Computed values

* LiCaAlN2 in P2_1/c: r2SCAN static k value 13.2
* Na3Al3(BO3)4 in F-43c: r2SCAN static k value 4.0
* CsTiF5 in P4/mmm: PBEsol static k value 16.8
* K2BaO2 in P-3m1: r2SCAN+rVV10 static k value 20.3